* Pt3Si (110) in C2/m, 4.5 Å thick film: HSE06 calculated VBM–CBM gap 0.00 eV
* AgBO2 (silver metaborate) in C2/c: GW (G0W0 from r²SCAN) calculated VBM–CBM gap 3.58 eV